First-principles data

## AgInSe2 (space group P4/mmm)
DFT (LDA) results
formation energy from the elements: -0.30 eV per atom
experimental value: AgInSe2 (I-42d): formation enthalpy -241.8 kJ/mol

## MoAl2 (space group P4/mmm)
DFT-PBE results
near-Fermi-level density of states (DOS, window half-width ≈ 0.2 eV): 0.503 states/eV per atom
average Fermi velocity: 4.162 10⁵ m/s

## 4H-SiC, initial structure: P63mc
DFT-PBE results
calculated E_g (direct): 3.341 eV
experimental value: SiC (3C, F-43m): smallest direct gap 5.8 eV (X5v-X1c critical point transition, assigned with band calculation, reflectivity)

## Ba3Ti2SnO9 (space group Cmmm)
LAK results
remark: doubtful
hole effective mass m_h* harmonically averaged over directions: 1.286 m0

## CuH2AsO4 (space group Pna21), -0.5% uniaxial strain along [010]
DFT-PBE results
a: 7.165 Å
b: 8.147 Å
c-axis length: 7.097 Å
ρ: 3.278 g/cm^3
average nearest-neighbour interatomic distance: 1.376 Å
shortest center-to-vertex distance in the O coordination polyhedron: 1.003 Å

## NbWTe4 (space group Pmn21), biaxially strained by +1.2% in the (100) plane
PBE+D3(BJ) results
near-Fermi-level density of states (DOS, window half-width ≈ 0.4 eV): 0.387 states/eV per atom
average in-plane stress (tensile positive): 1.368 GPa

## ordered MoS0.25Se1.75 (space group P3m1)
HSE06@PBE results
calculated E_g (direct): 1.362 eV

## orthorhombic ZnGeN2 (space group Pna21), biaxially strained by +2.4% in the (010) plane
GLLB-SC results
electron effective mass m*: 0.17 m0

## WAl (space group Cmcm)
LAK results
near-Fermi-level density of states (DOS, window half-width ≈ 0.2 eV): 0.538 states/eV per atom
average Fermi velocity: 4.154 10⁵ m/s

## CaPd2P2 (space group I4/mmm), biaxially strained by +1% in the (001) plane
DFT-PBEsol results
softest optical mode frequency at q = 0 (negative if unstable): 86.24 1/cm

## RuIr3O8 (space group R-3)
DFT-r2SCAN results
remark: doubtful: the average over energy may be far from the value at the Fermi level itself, and can even change the other way
near-Fermi-level density of states (DOS, window half-width ≈ 0.4 eV): 0.584 states/eV per atom

## LuGa2AlO6 (space group R3)
DFT-PBE results
V/N: 10.5 Å³/atom

## ordered Hf0.8Zr0.2C (space group R-3m), biaxially strained by -2.25% in the (0001) plane
DFT-PBEsol results
V/N: 11.9 Å³/atom

## Bi3AsSe6, two-dimensional (2D) nanosheet, +4.8% uniaxial strain along the shortest lattice vector
PW91+SOC results
remark: doubtful
electron affinity (EA): 5.62 eV

## CuGaO2 (space group P3m1)
DFT-PBEsol results
a: 3.184 Å
c-axis length: 5.417 Å
ρ: 5.770 g/cm^3
average nearest-neighbour interatomic distance: 1.899 Å
experimental value: CuGaO2 (R-3m): density 6.034 g/cm³ (X-ray)

## ordered PtGe0.5Si0.5 (space group Pmn21), at 10 GPa
DFT-PBEsol results
maximum distance from Si to its first-shell neighbors: 2.557 Å
relative volume variation: -4.751 %

## PdAl2 (space group Fm-3m)
rev-vdW-DF2 results
near-Fermi-level density of states (DOS, window half-width ≈ 0.2 eV): 0.390 states/eV per atom
average Fermi velocity: 10.46 10⁵ m/s

## CaSrPt2O6 (space group P-6m2)
DFT-PBEsol results
formation energy from the elements: -1.49 eV per atom

## GeSc3SbSe7 (space group P3m1)
rVV10 results
stiffness matrix element C13: 19.18 GPa
stiffness matrix element C33: 52.64 GPa
stiffness matrix element C44: 13.01 GPa
Poisson's ratio from the Hill-averaged bulk and shear moduli: 0.276

## Na2SeO (space group P-6m2), at 5 GPa
DFT-PBE results
a: 4.134 Å
c-axis length: 9.289 Å
ρ: 3.405 g/cm^3
average nearest-neighbour interatomic distance: 2.316 Å

## ordered W0.5Mo0.5Se0.25Te1.75 (space group Pm), -1% [010] uniaxial strain
HSE06@PBE results
calculated band gap: 1.16 eV

## ordered SnW0.5Mo0.5Se4 (space group Imm2)
r²SCAN+rVV10 results
formation energy from the elements: -0.31 eV per atom

## MoTe2, two-dimensional (2D) nanosheet
DFT-PBE results
ionization potential: 4.91 eV

## ordered Ge2PBr0.5Cl0.5, two-dimensional (2D) nanosheet, uniaxial strain ε_yy = +3%, y in-plane and ⊥ shortest lattice vector
DFT-r2SCAN results
remark: doubtful
ionization potential: 5.56 eV